Crystal	Space group	Theory	Result
Ag3TiBr2F6	No. 12	hybrid DFT (HSE06)	magnitude of the largest Ag magnetic moment within atomic spheres 0.38 μB; magnitude of the largest Br magnetic moment within atomic spheres 0.15 μB
Ti4NbCo5	P4/mmm	DFT (r2SCAN)	N_3d(EF) of Ti in states/(eV·Ti atom) 0.76; N_4d(EF) of Nb in states/(eV·Nb atom) 0.83; N_3d(EF) of Co in states/(eV·Co atom) 0.22